First-principles data

Formula & Case & Method & Remark & Result \\
\hline
defective CaTiO$_{3}$ in the perovskite structure with 1 Ca vacancy and 2 Ti-site Nb per 8 f.u. & lowest arrangement found, stress-free, space group P1, pseudocubic axes a ≤ b ≤ c, single domain at 0 K and fixed strain & DFT (LDA) & the same calculation in r2SCAN+rVV10 missed its lab check; the cell is polar, so this may be a frozen ferroelectric's response; r2SCAN+rVV10 overestimates undoped CaTiO3's permittivity & large-signal permittivity along a over ±1 MV/cm 104; dielectric polarisation induced along a by a 1 MV cm⁻¹ field in the lower-permittivity sense 8.65 μC cm⁻²; stored energy density at 1 MV/cm along a (stiffer field polarity) 4.15 J/cm³; polarization change ΔP along a under 1 MV/cm applied in the dielectrically softer sense 9.52 μC cm⁻²; energy storage density (ESD) at 1 MV/cm in the softer of the ±a directions 4.78 J/cm³ \\
Zn at the Σ9 (114)[1-10] symmetric tilt boundary in body-centred cubic Mo & substituting for Mo, 2.37 solute atoms per nm² & LAK + Landauer transport & the same calculation in r2SCAN missed its lab check on pure metals' clean boundaries; may not be converged & added area-specific resistance vs. the undoped boundary -0.087 fΩ m²; AR 0.872 fΩ m²; electron reflection coefficient R (mean) 50.8 %; area-normalized Landauer conductance 0.5825 ×10¹⁵ S/m² \\